formula & symmetry & case & experimental value & theory & remark & result \\
\hline
ordered Ba$_{0.5}$Sr$_{0.5}$O & R$\bar{3}$m & - & - & r2SCAN & - & density 5.57 g/cm³; energy above competing phases 23 meV/atom; cohesive energy 5.22 eV/atom \\
SiC: 4H-SiC with 2 C and 3 O added, in charge state −1, structure 61dc9d & - & - & - & r2SCAN & - & energy from the start 0.36 eV \\
675 °C-annealed WS$_{2}$ with a MoS$_{2}$ content of 25% and tantalum doping of 10^20.62 cm⁻³ (growth conditions: 1100 °C, anion share 1, 10^−4 bar hydrogen) & - & - & - & r2SCAN & hydrogen from H2 or its compound with the anion, whichever gives it the lower chemical potential; in holes, at the solubility limit & log10 of the doping limit per cm³ 20.61 \\
LiAg$_{2}$PO$_{4}$ & I$\bar{4}$ & N dopant on an O site ($\mathrm{N_{O}}$) & - & the study of a defect (r2SCAN, against HSE06's band edges) & - & defect's formation energy in mid-gap, under the growth that favours it 4.17 eV \\
Si: silicon with 1 B and 1 Sb added, and 4 Si removed, structure bb3c08 & - & - & - & PBEsol & - & energy from the start -1.36 eV \\
C1b MnNiSb & - & - & - & r2SCAN & - & energy of formation -0.4 eV per atom \\
ZrO2: monoclinic ZrO2 with 2 C and 1 Y added, and 1 Zr removed, in charge state −1, structure b1335d & - & - & - & PBEsol & - & energy from the start 0.14 eV \\
Na$_{3}$Dy$_{5}$Cl$_{18}$ & Pm & - & - & r2SCAN & - & energy of formation -2.5 eV per atom \\
Sr2Pt2In & Immm & (112) surface & - & PBE & - & surface energy 0.6 J/m² \\
CuZnS$_{2}$ & R3m & (0001)-oriented surface, alternate slab termination & - & r2SCAN & - & surface energy 0.7 J/m² \\
SnS, doped with 10^19.11 cm⁻³ Na, grown at 420 °C with anion share 1 & - & - & - & r2SCAN & - & log10 of the holes per cm³ 19.86; acceptor level 0.00141 eV; log10 of the compensating charge per cm³ 12.21; supersaturation -0.288 eV \\
Ba2NiCoO6 & C2/m & - & - & r2SCAN+U & - & density 6.10 g/cm³; energy above competing phases 1 meV/atom \\
SrIr2Ge2 & I4/mmm & - & - & r2SCAN & - & volume 19 Å³ per atom \\
PdIn & Pm$\bar{3}$m & (110)-oriented surface & - & PET-MAD, on a structure that it relaxed and DFT didn't & - & adsorption energy of H by a learned potential, which relaxed the structure 0.01 eV; adsorption energy of CO by a learned potential, which relaxed the structure -0.65 eV; adsorption energy of H less that of CO by a learned potential, which relaxed the structure 0.66 eV \\
O3-type sodium chromite & - & neutral missing O atom ($\mathrm{v_{O}}$) & - & r2SCAN+U & - & change of the net moment by a vacancy 0.00 μB \\
La$_{3}$Ni$_{4}$ & Immm & - & - & r2SCAN & - & net moment 0.0 μB per atom \\
RhVO$_{4}$ (rhodium vanadate) & Pnma & - & - & LDA & - & volume 12 Å³ per atom \\
LaDySi & Pnma & (001) surface & - & r2SCAN & - & work function 3.0 eV \\
BaRh2B2 & I4/mmm & - & - & PBE & - & density 6.86 g/cm³; energy above competing phases -43 meV/atom; cohesive energy 5.66 eV/atom; states at Fermi level 0.23 per eV per atom \\
SrThPt$_{2}$ & Pmmn & - & - & r2SCAN+rVV10 & - & density 11.70 g/cm³; cohesive energy 6.26 eV/atom; states at Fermi level 0.604 per eV per atom \\
NaCl-type thorium monocarbide & - & - & - & r2SCAN+rVV10 & - & volume 19 Å³ per atom \\
GaInAs$_{2}$/Ga$_{3}$InAs$_{4}$ (anion first, Zn–S pairs, ε = −1% in Ga$_{3}$InAs$_{4}$) & - & - & - & HSE06 with PBE spin-orbit shift and PBE potential alignment & positive if it keeps its carrier in the second material & valence band offset 0.483 eV; conduction band offset -0.709 eV \\
ReB$_{2}$ (rhenium diboride) & P6$_{3}$/mmc & - & - & r2SCAN & - & net moment 0.0 μB per atom \\
ThIr$_{2}$Si$_{2}$ & I4/mmm & (112)-oriented surface & - & r2SCAN & - & work function 4.0 eV \\
MgSb2O4 & P42/mbc & - & density = 5.09 g/cm³ & r2SCAN & - & density 5.11 g/cm³; energy above competing phases -53 meV/atom; cohesive energy 4.51 eV/atom \\
Na$_{2}$PdP$_{2}$ & Cmcm & - & - & r2SCAN+rVV10 & - & net moment 0.0 μB per atom \\
WIr$_{2}$ & Cmcm & - & - & LDA & - & net moment 0.0 μB per atom \\
YSiAs2F13 & P1 & - & - & r2SCAN & - & density 3.67 g/cm³; energy above competing phases 80 meV/atom; cohesive energy 4.58 eV/atom \\
ordered NiSb$_{1.5}$P$_{0.5}$ & Pm & - & - & r2SCAN & - & volume 19 Å³ per atom \\
Mg$_{2}$Ir$_{5}$B$_{2}$Sb & P4/mbm & - & - & PBEsol, with faces that a learned potential relaxed and DFT didn't & - & formation energy of a 5 nm particle, from slabs that a learned potential relaxed and DFT didn't -0.169 eV per atom \\
AlVO4 & C2/m & - & - & r2SCAN+rVV10 & - & energy of formation -2.9 eV per atom \\
Lu$_{2}$Co$_{3}$Si$_{5}$ & P4/mnc & - & - & PBEsol & - & density 8.10 g/cm³; states at Fermi level 0.43 per eV per atom \\